{"formula": "Ni₅Si", "sg": "No. 59", "xc": "r2SCAN+rVV10", "ΔEf [eV/atom]": -0.26}
{"formula": "RhPt₂(001) surface", "sg": "No. 141", "case": "11.6-Å-thick slab", "xc": "TM", "remark": "doubtful: it includes the strain energy of another functional's geometry", "surface energy σ [J/m^2]": 2.81}
{"formula": "Ti6Ir7Al16", "sg": "Fm-3m", "case": "Pd substituting for Ir (site 1 of 2), 1 in 7", "xc": "optB86b-vdW", "remark": "doubtful: it includes the strain energy of another functional's geometry", "substitutional energy [eV]": 0.18}
{"formula": "V₆Mo(100) surface", "sg": "No. 12", "case": "4.4-Å-thick slab", "xc": "r2SCAN+SOC", "surface energy σ [J/m^2]": 2.95}